DFT results

Calculations on an O atom (neighbours Zn at 2.09 Å (which has 4 O), In at 2.11 Å (5 O), In at 2.19 Å (6 O), In at 2.22 Å (5 O); 2.65 Å from the defect) at an O vacancy (charge 0; the missing O was bonded to 2 In and 1 Ga; nearest metals Ga at 1.7 Å, In at 2.0 Å, In at 2.5 Å, Zn at 2.9 Å and In at 3.0 Å) in a-InGaZnO<sub>4</sub> (cooling rate 270 K/ps) with r²SCAN (remark: not checked against measurements; a learned potential made the glass; with the core hole its sign may differ) yield an O 1s binding energy shift in the initial-state approximation, relative to the O mean in the pristine film of 0.47 eV and an initial-state O 1s core-level binding energy shift relative to the same atom in the defect-free structure of 0.29 eV.